Computed values

antiferroelectric lead zirconate, Mo$_\text{Pb}$ defect, 4h Wyckoff site, 8 O neighbours, mean distance 2.73 Å; r2SCAN meta-GGA (remark: this charge state isn't settled); nearest-neighbor Mo-O distance (charge state +4): 1.72 Å; magnitude of the Mo displacement from its lattice site for defect charge +4: 0.77 Å; nearest-neighbor Mo-O distance (charge state +3): 1.72 Å; magnitude of the Mo displacement from its lattice site for defect charge +3: 0.72 Å; nearest-neighbor Mo-O distance (charge state +2): 1.98 Å; magnitude of the Mo displacement from its lattice site for defect charge +2: 0.63 Å